{"formula": "VWIr2", "sg": "P4/mmm", "case": "neutral Ir vacancy, 32-atom cell", "xc": "HSE03", "mean density of states in a window of roughly ±0.4 eV centred on EF [states/eV per atom]": 0.604}
{"formula": "orthorhombic NiIr3Si2", "sg": "Pmc2_1", "xc": "r2SCAN", "mean density of states in a window of roughly ±0.4 eV centred on EF [states/eV per atom]": 0.547}
{"formula": "trigonal Ir2BaO6", "sg": "P-31m", "xc": "PBEsol", "mean density of states in a window of roughly ±0.4 eV centred on EF [states/eV per atom]": 0.607}
{"formula": "monoclinic VWMo2Se5Te3", "sg": "Pm", "xc": "LDA", "mean density of states in a window of roughly ±0.4 eV centred on EF [states/eV per atom]": 0.413}
{"formula": "AlB2-type manganese diboride", "sg": "P6/mmm", "xc": "r2SCAN", "mean density of states in a window of roughly ±0.4 eV centred on EF [states/eV per atom]": 0.147, "largest single-site spin moment (m_max) [μB]": 2.998, "measured": "ordered moment = 2.6 μB (for Mn, 77 K)"}
{"formula": "MnAuZn6", "sg": "P4/mmm", "case": "Ni substituting for Au, 1 in 4", "xc": "PBEsol", "mean density of states in a window of roughly ±0.4 eV centred on EF [states/eV per atom]": 0.361, "spin polarization near the Fermi level [%]": -18.94, "total spin moment ms of the cell [μB]": 12.2, "largest single-site spin moment (m_max) [μB]": 3.009}
{"formula": "orthorhombic Al2CuPd2Y3Mg", "sg": "Amm2", "case": "neutral vacant Y site (VY) (site 2 of 2), 36-atom cell", "xc": "WC", "mean density of states in a window of roughly ±0.4 eV centred on EF [states/eV per atom]": 0.633}
{"formula": "monoclinic Bi2Sb2Ga2Te9", "sg": "C2/m", "xc": "SG4", "mean density of states in a window of roughly ±0.4 eV centred on EF [states/eV per atom]": 0.249}
{"formula": "hexagonal In3Au2Pd3", "sg": "P6_3/mcm", "case": "Au-site Hg (HgAu), 1 in 8", "xc": "PBEsol", "mean density of states in a window of roughly ±0.4 eV centred on EF [states/eV per atom]": 0.432}
{"formula": "TaNbN", "sg": "P-3m1", "case": "neutral H interstitial, 24-atom cell", "xc": "r2SCAN+D3(BJ)", "mean density of states in a window of roughly ±0.4 eV centred on EF [states/eV per atom]": 0.415}
{"formula": "ZrTi2SnSe8", "sg": "C2/m", "xc": "r2SCAN+D3(BJ)", "mean density of states in a window of roughly ±0.4 eV centred on EF [states/eV per atom]": 0.206}
{"formula": "monoclinic Pt3S3TeSe2", "sg": "Cm", "xc": "r2SCAN+SOC", "mean density of states in a window of roughly ±0.4 eV centred on EF [states/eV per atom]": 0.167}